We ran an optimally tuned hybrid with spin-orbit coupling on ordered LiSb0.5As0.5 (P212121) and found that its calculated Eg is 0.97 eV. When ditellurium chloride (Pnma) is calculated with r²SCAN+rVV10, the maximum eigenvalue of the hole effective-mass tensor is 29.72 m_0, the energy separation to the next band at the valence band maximum is 0.02 eV, the closest approach in energy of the next band to the lowest conduction band in the vicinity of the CBM is 0.00 eV, the minimum splitting between the top two valence bands near the VBM is 0.00 eV, the absolute CBM offset between spin channels is 0.00 eV and the absolute VBM offset between spin channels is 0.00 eV. When BaMg3In2 (P6/mmm) is calculated with r²SCAN, the energy relative to competing phases is 77 meV per atom and the density of states at the Fermi level is 0.45 per eV per atom. We ran anisotropic Eliashberg theory in r²SCAN on LaPdSn3 (I4mm) and found that its Tc (anisotropic Eliashberg, r2SCAN) is 0.0 K. We ran HSE on Li2CaTi2N4 (I41/acd) and found that its calculated Eg is 3.48 eV. We ran r²SCAN+rVV10, from the optical spectrum on BaHg2Tl6 (P4/mmm) and found that its free-carrier plasma frequency ωp is 4.84 eV. We ran r²SCAN+rVV10 on YZn2 (Imma) and found that its free-carrier plasma frequency along the direction where it is highest is 4.74 eV and its ħω_p,max − ħω_p,min is 1.00 eV. When ordered Mg0.25Hg0.5Zn0.25S (Pc) is calculated with HSE, the calculated Eg is 2.03 eV.